Simulation summary

## orthorhombic AgCuF₃ [Pnma]
r2SCAN results
largest atomic moment: 0.74 μB
magnetisation: 0.00 T
lead of parallel spins over the best other order: -33 meV per magnetic atom

## inverse spinel CuGa₂O₄ [Imma]
r2SCAN+U+rVV10 results
largest atomic moment: 0.72 μB
magnetisation: 0.00 T
lead of parallel spins over the best other order: -3 meV per magnetic atom

## trigonal Ni₁₁Au₆Si [P3̄]
r2SCAN results
remark: the magnetic order is undecided
largest atomic moment: 0.78 μB
magnetisation: 0.33 T
size of the spin polarisation at Fermi level: 53 %
lead of parallel spins over the best other order: 1 meV per magnetic atom

## SmMgGe [P4/nmm]
r2SCAN results
remark: 4f moments left out
largest atomic moment: 0.29 μB
magnetisation: 0.14 T
size of the spin polarisation at Fermi level: 9 %
lead of parallel spins over the best other order: 18 meV per magnetic atom

## monoclinic Sc₄Hf₂C₅ [P2/m]
r2SCAN results
remark: the magnetic order is undecided
largest atomic moment: 0.06 μB
magnetisation: 0.07 T
size of the spin polarisation at Fermi level: 32 %

## cubic Pa₃Co₂₀B₆ [Fm3̄m]
r2SCAN results
largest atomic moment: 1.36 μB
magnetisation: 0.66 T
size of the spin polarisation at Fermi level: 75 %

## orthorhombic Sc₃Re₂Si₃ [Cmcm]
r2SCAN results
remark: the magnetic order is undecided
largest atomic moment: 0.21 μB
magnetisation: 0.05 T
size of the spin polarisation at Fermi level: 8 %
lead of parallel spins over the best other order: 1 meV per magnetic atom

## tetragonal KV₁₀S₄ [P4/mmm]
r2SCAN results
largest atomic moment: 0.98 μB
magnetisation: 0.00 T
size of the spin polarisation at Fermi level: 0.00 %
lead of parallel spins over the best other order: -14 meV per magnetic atom

## tetragonal Sc₄Zr₄In [I4/mmm]
r2SCAN results
remark: the magnetic order is undecided
largest atomic moment: 0.17 μB
magnetisation: 0.00 T
size of the spin polarisation at Fermi level: 0.00 %
lead of parallel spins over the best other order: -3 meV per magnetic atom

## orthorhombic FeTi₃O₈ [Immm]
r2SCAN+U results
largest atomic moment: 3.36 μB
magnetisation: 0.00 T
lead of parallel spins over the best other order: -28 meV per magnetic atom

## rhombohedral ordered Ta₇Te₃.₅Se₉.₅ [R3]
r2SCAN results
largest atomic moment: 0.25 μB
magnetisation: 0.00 T
size of the spin polarisation at Fermi level: 0.00 %

## Sr15Ag4O24 [P2]
r2SCAN results
largest atomic moment: 0.27 μB
magnetisation: 0.00 T
lead of parallel spins over the best other order: -1.2 meV per magnetic atom

## orthorhombic Mn₂C [Pnnm]
r2SCAN results
largest atomic moment: 2.55 μB
magnetisation: 1.95 T
size of the spin polarisation at Fermi level: 13 %
lead of parallel spins over the best other order: 75 meV per magnetic atom

## LiAg24Ca7F48 [Cm]
r2SCAN results
largest atomic moment: 0.47 μB
magnetisation: 0.01 T
lead of parallel spins over the best other order: -5 meV per magnetic atom

## tetragonal CuCoO₂ [P4₂/mmc]
r2SCAN+U results
largest atomic moment: 2.43 μB
magnetisation: 0.00 T
lead of parallel spins over the best other order: -36 meV per magnetic atom

## orthorhombic Pt₃IrS₄ [Cmmm]
r2SCAN results
largest atomic moment: 0.43 μB
magnetisation: 0.00 T
size of the spin polarisation at Fermi level: 0.00 %
lead of parallel spins over the best other order: -26 meV per magnetic atom

## rhombohedral NaRuO₃ [R3̄]
r2SCAN results
largest atomic moment: 1.40 μB
magnetisation: 0.00 T
lead of parallel spins over the best other order: -207 meV per magnetic atom

## trigonal InCrTeO₆ [P3̄1c]
r2SCAN+U results
largest atomic moment: 2.41 μB
magnetisation: 0.00 T
lead of parallel spins over the best other order: -6 meV per magnetic atom

## Ca2VO4 [Pbam]
HSE06 results
remark: the magnetic order is undecided
largest atomic moment: 0.79 μB
magnetisation: 0.14 T
lead of parallel spins over the best other order: 0.0 meV per magnetic atom

## rhombohedral NaCa₃IrO₆ [R3̄c]
r2SCAN results
largest atomic moment: 0.79 μB
magnetisation: 0.00 T

## Y2IrO6 [P42/mnm]
r2SCAN results
largest atomic moment: 1.15 μB
magnetisation: 0.00 T
lead of parallel spins over the best other order: -54 meV per magnetic atom

## tetragonal CsGdRu₄Si₄ [P4/mmm]
r2SCAN results
remark: the magnetic order is undecided
largest atomic moment: 7.05 μB
magnetisation: 0.00 T
size of the spin polarisation at Fermi level: 0.00 %
lead of parallel spins over the best other order: -1 meV per magnetic atom

## rhombohedral CoHf₄(AsO₄)₆ [R3̄]
r2SCAN+U results
remark: the magnetic order is undecided
largest atomic moment: 2.69 μB
magnetisation: 0.07 T
lead of parallel spins over the best other order: 0.0 meV per magnetic atom

## tetragonal CuNiO₂ [I4₁/amd]
r2SCAN+U results
largest atomic moment: 1.65 μB
magnetisation: 0.00 T
lead of parallel spins over the best other order: -86 meV per magnetic atom